## reaction Mo((CH3)3CN)2(N(CH3)2)2* + H* → Mo((CH3)3CN)2(N(CH3)2)* + HN(CH3)2* on Mo(110) precovered with 9.1 H per nm², supercell area of 1.75 nm²
RPBE//rev-vdW-DF2 results
remark: the barrier may be too low, as DFT didn't follow the whole path; DFT didn't follow the whole path
transition-state energy relative to the separately adsorbed reactants: 1.27 eV

## *CCHCHO + *O → *CCHCO + *OH on Ru(0001)
rev-vdW-DF2 results
remark: this method missed its lab check
transition-state energy relative to the separately adsorbed reactants: 1.65 eV